Simulation summary

[PBEsol] ZnHgMgSe3 (space group P3m1), biaxial ε_∥ = -2%, (11-20) plane: lowest optical phonon at the zone centre (negative if imaginary) = 24.35 cm⁻¹
[HSE06] Ga2Hf4CN (space group P-3m1), constrained to the Ti4Ga2CN lattice: computed band gap = 0.00 eV